WCo₂Ni, (100) slab, film thickness ca. 9 Å, Miller indices {110} in the underlying tetragonal lattice, Pt substitution at the outermost Co positions / HSE06 / E_vac − EF: 5.4 eV